DFT results

Q: What does r2SCAN+rVV10 give for C10H6Br4Cl2CuN2 (space group C2/c)?
A: The net spin moment is 0.0 Bohr magnetons per atom.

Task: estimate the r2SCAN+U result for SrNi2(PO4)2 (space group P-1).
Answer: net spin moment 0.0 Bohr magnetons per atom

Q: What does r2SCAN+rVV10 give for C16H28N6O16U2 (space group P-1)?
A: The net spin moment is 0.0 Bohr magnetons per atom.

Task: estimate the DFT (r2SCAN) result for Ni3Pd3S8 (space group R-3m).
Answer: net spin moment 0.0 Bohr magnetons per atom

Q: What does r2SCAN+U give for Tl4AcNp3O12 (space group C2/m)?
A: The net spin moment is 0.0 Bohr magnetons per atom.

Task: estimate the DFT (r2SCAN) result for BaCa3Ir (space group Pm-3m).
Answer: net spin moment 0.0 Bohr magnetons per atom

Q: What does r2SCAN+U give for ZnCr2SnO6 (space group R3)?
A: The net spin moment is 0.6 Bohr magnetons per atom.

Task: estimate the DFT (r2SCAN) result for Y2MnIr4Si3 (space group P-4m2).
Answer: net spin moment 0.0 Bohr magnetons per atom

Task: estimate the r2SCAN+U result for KCuScF6 (space group C2).
Answer: net spin moment 0.1 Bohr magnetons per atom

Q: What does r2SCAN+rVV10 give for Ba3CdU2S9 (space group P-3m1)?
A: The net spin moment is 0.0 Bohr magnetons per atom.

Task: estimate the DFT (r2SCAN) result for CuCd2(PO4)2 (space group P-1).
Answer: net spin moment 0.0 Bohr magnetons per atom

Q: What does r2SCAN+U give for CrSnGeO6 (space group P4_2nm)?
A: The net spin moment is 0.2 Bohr magnetons per atom.

Task: estimate the DFT (r2SCAN) result for Zr2Fe3Rh (space group P6_3/mmc).
Answer: net spin moment 0.0 Bohr magnetons per atom

Task: estimate the DFT (r2SCAN) result for Eu2Pb (space group Pnma).
Answer: net spin moment 0.0 Bohr magnetons per atom

Task: estimate the DFT (r2SCAN) result for Cs2CrH5 (space group P4/mmm).
Answer: net spin moment 0.0 Bohr magnetons per atom

Q: What does DFT (r2SCAN) give for Ag3MnSc3Se8 (space group R-3m)?
A: The net spin moment is 0.0 Bohr magnetons per atom.

Q: What does r2SCAN+rVV10 give for C16H12Cl3FeN2O2 (space group P-1)?
A: The net spin moment is 0.0 Bohr magnetons per atom.

Task: estimate the DFT (r2SCAN) result for ZrNb3S6 (space group P6322).
Answer: net spin moment 0.1 Bohr magnetons per atom

Q: What does DFT (r2SCAN) give for LaCeCu2O2Te2 (space group P4mm)?
A: The net spin moment is 0.0 Bohr magnetons per atom.

Task: estimate the DFT (r2SCAN) result for Ce2OSe2 (space group Ibam).
Answer: net spin moment 0.4 Bohr magnetons per atom

Task: estimate the r2SCAN+U result for RhTiF6 (space group P-1).
Answer: net spin moment 0.0 Bohr magnetons per atom

Q: What does r2SCAN+U give for Na3NiCo3O8 (space group R-3m)?
A: The net spin moment is 0.0 Bohr magnetons per atom.

Q: What does DFT (r2SCAN) give for La2Fe3Sn5 (space group C2/m)?
A: The net spin moment is 0.0 Bohr magnetons per atom.

Q: What does DFT (r2SCAN) give for Ba2Sr3Au2 (space group C2/m)?
A: The net spin moment is 0.1 Bohr magnetons per atom.

Q: What does r2SCAN+rVV10 give for CoV2S6 (space group C2/m)?
A: The net spin moment is 0.0 Bohr magnetons per atom.

Task: estimate the DFT (r2SCAN) result for YbRuIrSi2 (space group I-4m2).
Answer: net spin moment 0.1 Bohr magnetons per atom

Q: What does r2SCAN+U give for La2FeSnO6 (space group R-3)?
A: The net spin moment is 0.0 Bohr magnetons per atom.

Task: estimate the DFT (r2SCAN) result for V2MnAl (space group Immm).
Answer: net spin moment 0.0 Bohr magnetons per atom

Task: estimate the r2SCAN+U result for RbCr3O5 (space group C2/m).
Answer: net spin moment 0.3 Bohr magnetons per atom

Task: estimate the DFT (r2SCAN) result for CuNb2O6 (space group C2/m).
Answer: net spin moment 0.0 Bohr magnetons per atom

Task: estimate the DFT (r2SCAN) result for V2Ir5Pt (space group Amm2).
Answer: net spin moment 0.0 Bohr magnetons per atom

Task: estimate the DFT (r2SCAN) result for Rb2NaHgF6 (space group I4/m).
Answer: net spin moment 0.1 Bohr magnetons per atom